Calculations on HgBe4Te5 (I-4) (element: Te) with r2SCAN, initial state alone yield a site-averaged Te 3d5/2 BE (initial-state approximation) of 571.33 eV and a maximum Te 3d5/2 BE difference between sites (initial-state estimate) of 0.02 eV.
With r2SCAN, initial state alone, we obtain for bismuth platinum gold telluride (Bi2Pt2AuTe4) (P-3m1, trigonal) (element: Te) a site-averaged Te 3d5/2 BE (initial-state approximation) of 572.94 eV and a maximum Te 3d5/2 BE difference between sites (initial-state estimate) of 0.05 eV.